A surface W atom (bonded to 10 W, and to 2 C of the adsorbate; 0.2 Å above the adsorbate-free surface's top heavy atom; one of 2 alike) beside intact adsorbed Mo(CO)6 on bare W(110) surface (areal coverage of 0.88 per square nanometer) was studied in PBEsol ΔSCF on r2SCAN+rVV10 geometries (remark: its lab check passed, but had no case like this; at best metastable, as a reacted form is lower), where its core-level W 4f7/2 binding energy (from the Fermi level, calibrated to one measured line) equals 31.51 eV and its core-level W 4f7/2 binding-energy shift (relative to the substrate's own line) equals 0.12 eV.